We ran DFT-PBE on TiAs (Fm-3m) and found that its magnetic moment is 0.00 Bohr magnetons per atom.
When rock-salt EuTe is calculated with DFT-PBE, the magnetic moment is 3.50 Bohr magnetons per atom.
When KMnF6 (potassium manganese fluoride) (C2/m) is calculated with r²SCAN+U, the magnetic moment is 0.25 Bohr magnetons per atom.
We ran DFT-PBEsol on CdPoO3 (Pna21) and found that its magnetic moment is 0.00 Bohr magnetons per atom.
When NO3Br (P21) is calculated with r²SCAN+D4, the magnetic moment is 0.00 Bohr magnetons per atom.
When ScZnGa2 (P4/mmm) is calculated with DFT (r2SCAN), the magnetic moment is 0.00 Bohr magnetons per atom.
We ran r²SCAN+D4 on CON2S2 (P21/m) and found that its magnetic moment is 0.00 Bohr magnetons per atom.
We ran DFT (r2SCAN) on NaGa4 (I4/mmm) and found that its magnetic moment is 0.00 Bohr magnetons per atom.
We ran r²SCAN+rVV10 on Si2O3(OH)2·2H2O (Cc) and found that its magnetic moment is 0.00 Bohr magnetons per atom.
When CsRbNb2O6 (cesium rubidium niobium oxide) (C2/m) is calculated with DFT (r2SCAN), the magnetic moment is 0.00 Bohr magnetons per atom.
We ran DFT (r2SCAN) on Mg2Nb intermetallic (P4/nmm) and found that its magnetic moment is 0.00 Bohr magnetons per atom.
We ran DFT-PBE on GdEuO2Cl (C2/m) and found that its magnetic moment is 0.00 Bohr magnetons per atom.